Calculated properties

With rev-vdW-DF2, we obtain for PbZrNAs (space group P3m1) (at 1 GPa) a calculated band gap of 0.0 eV. With HSE06@PBE, we obtain for Sn2LaTaO6 (space group C2/m, monoclinic) a calculated band gap of 2.4 eV. With mBJ, we obtain for SrZrO3 (space group Imma, orthorhombic) a calculated band gap of 4.5 eV. With DFT-PBEsol, we obtain for RbPbI2Br (space group Pmmm, orthorhombic) (at a pressure of 1.5 GPa) a calculated band gap of 1.7 eV. Calculations on Ag2InGaO4 (space group P-6m2, hexagonal) with HSE03 yield a calculated band gap of 1.4 eV. With HSE06@PBE, we obtain for cubic CaHfO3 (at a pressure of 8 GPa) a calculated band gap of 5.6 eV. With HSEsol, we obtain for SiSe2 (space group P6222) a calculated band gap of 1.9 eV. As measured, SiSe2 (phase not stated) has a band gap of 2.4 eV. With HSEsol, we obtain for a sheet of TaInPCl (+3% biaxial strain in its plane) a calculated band gap of 0.0 eV. Calculations on Ba2RuMnBi4 (space group I-4m2, tetragonal) (biaxial ε∥ = +0.5%, (001) plane) with DFT-PBE (remark: doubtful) yield a calculated band gap of 0.0 eV. With vdW-DF-cx, we obtain for MoSeTe (space group P6_3mc, hexagonal) a calculated band gap of 0.7 eV. With DFT-PBE, we obtain for NaCuH2S2 (space group Pccm, orthorhombic) a calculated band gap of 1.6 eV. Calculations on HfTiO4 (space group P-4m2, tetragonal) (at a pressure of 10 GPa) with PBE0 yield a calculated band gap of 4.7 eV. When HfTiO4 (orthorhombic, Pbcn) is measured, the optical gap is 3.42 eV (film, as deposited, indirect allowed transition, XPS Hf:Ti 0.48:0.52, optical absorption).